{"formula": "CsTi6Mo3C6O6", "sg": "P-62m", "xc": "DFT-r2SCAN", "bulk modulus [GPa]": 106}
{"formula": "Mn15 N16 Tc1", "sg": "Im-3m, No. 229", "case": "(103) surface plane", "xc": "DFT-r2SCAN", "γ_surf [J m-2]": 1.29}
{"formula": "Bi15 F32 O8 Tl1", "sg": "P1, No. 1", "xc": "G0W0 with spin-orbit coupling", "theoretical bandgap [eV]": 4.76}
{"formula": "Rh1 Sb2", "sg": "P2_1/c, No. 14", "case": "(010) surface plane", "xc": "r2SCAN+rVV10", "work function Φ [eV]": 4.74}
{"formula": "Au1 Hf9 Pd4", "sg": "P4/mmm, No. 123", "xc": "DFT-r2SCAN", "crystallographic density Dx [g/cm³]": 13.64, "formation energy with respect to competing phases [meV per atom]": 19, "energy of cohesion [eV/atom]": 6.01, "density of states at the Fermi level [per eV per atom]": 0.67}
{"formula": "BiTi3O6", "sg": "P-1", "xc": "DFT-r2SCAN", "crystallographic density Dx [g/cm³]": 4.90, "formation energy with respect to competing phases [meV per atom]": 79, "energy of cohesion [eV/atom]": 6.25, "density of states at the Fermi level [per eV per atom]": 0.16}
{"formula": "LiMg14Ni4MoO20", "sg": "P21/m", "xc": "r2SCAN+U", "maximum local magnetic moment [μ_B]": 1.70, "magnetic polarization J [T]": 0.00, "energy advantage of parallel spin alignment over the best alternative arrangement [meV per magnetic atom]": -89}
{"formula": "MoNi20Zn2B6", "sg": "Fm-3m", "xc": "DFT-r2SCAN", "shear modulus G [GPa]": 94, "Young modulus [GPa]": 249}
{"formula": "N3 Sc4 Si1", "sg": "P6_3/mmc, No. 194", "case": "(10-10) surface plane", "xc": "r2SCAN+rVV10", "γ_surf [J m-2]": 1.72}
{"formula": "Cu1 Mg1 Pt2", "sg": "P4/mmm, No. 123", "xc": "DFT-r2SCAN", "crystallographic density Dx [g/cm³]": 13.83, "formation energy with respect to competing phases [meV per atom]": -2, "energy of cohesion [eV/atom]": 4.82, "density of states at the Fermi level [per eV per atom]": 0.41}
{"formula": "B3 Be1 Zr2", "sg": "R-3, No. 148", "xc": "DFT-r2SCAN", "shear modulus G [GPa]": 200, "Young modulus [GPa]": 454}
{"formula": "Co3 Mn1 Si1 V1", "sg": "R3m, No. 160", "xc": "DFT-r2SCAN", "crystallographic density Dx [g/cm³]": 7.20, "formation energy with respect to competing phases [meV per atom]": 116, "energy of cohesion [eV/atom]": 4.73, "density of states at the Fermi level [per eV per atom]": 0.79}
{"formula": "Ba2 N9 Zr6", "sg": "P-31m, No. 162", "case": "(0001) surface plane", "xc": "DFT-PBEsol", "work function Φ [eV]": 2.35}
{"formula": "stannite Ag2ZnSiS4", "xc": "r2SCAN+rVV10", "V/N [Å^3/atom]": 20.5}
{"formula": "BaHf6N9", "sg": "R-3", "xc": "DFT-r2SCAN", "bulk modulus [GPa]": 118}
{"formula": "Cs3NaW2S8", "sg": "P-3m1", "xc": "DFT-r2SCAN", "bulk modulus [GPa]": 15}